First-principles data

hexagonal Ti6RuGa2 (space group P-62m)
functional: PBEsol
electronic DOS in a window of about ±0.2 eV centered on the Fermi energy: 1.193 states/eV per atom

rhombohedral Ni3PtCu3 (space group R3m)
functional: r2SCAN
electronic DOS in a window of about ±0.2 eV centered on the Fermi energy: 0.847 states/eV per atom
spin polarisation in the vicinity of the Fermi level: -59.20 %
maximum site-projected spin moment: 0.793 Bohr magnetons

rhombohedral AuAg (space group R-3m)
functional: HSE06
electronic DOS in a window of about ±0.2 eV centered on the Fermi energy: 0.240 states/eV per atom
⟨vF⟩: 15.54 10⁵ m/s
ΔE relative to I41/amd: 25.03 meV/atom

trigonal Pd3TeSSe4 (space group P3m1)
functional: HSE06+D3(BJ)
electronic DOS in a window of about ±0.2 eV centered on the Fermi energy: 0.309 states/eV per atom

rhombohedral Fe3Co2Al3 (space group R3m), at 9 GPa
functional: PBEsol
electronic DOS in a window of about ±0.2 eV centered on the Fermi energy: 0.633 states/eV per atom
spin polarisation in the vicinity of the Fermi level: 41.52 %
maximum site-projected spin moment: 2.325 Bohr magnetons

tetragonal Ir8Ag (space group I4/mmm)
functional: vdW-DF3-opt2
electronic DOS in a window of about ±0.2 eV centered on the Fermi energy: 1.143 states/eV per atom

tetragonal Co7Rh (space group I4/mmm)
functional: TM
electronic DOS in a window of about ±0.2 eV centered on the Fermi energy: 1.161 states/eV per atom
spin polarisation in the vicinity of the Fermi level: -78.45 %
maximum site-projected spin moment: 1.891 Bohr magnetons

Y3Ni4Zn2 (space group C2/m), on the lattice of Sc3Ni4Zn2
functional: r2SCAN+rVV10
electronic DOS in a window of about ±0.2 eV centered on the Fermi energy: 0.458 states/eV per atom